First-principles data

Within r2SCAN on r2SCAN+rVV10 geometries, a surface Ru atom (bonded to 9 Ru, and to I of the adsorbate; level with the adsorbate-free surface's top heavy atom; one of 8 alike) beside intact adsorbed HfI4 on clean Ru(0001) (adsorbed at a surface density of 0.99 × 10¹⁴ per cm²) (remark: partly dissociated, with a bond stretched by over 18%) is found to have a net Bader charge of the ruthenium atom in the ground state of -0.01 e, a Bader charge of Ru with the core hole (hole charge included) of -0.28 e and a range (max − min) of Ru 3d5/2 shifts over like atoms in the initial-state approximation of 0.08 eV.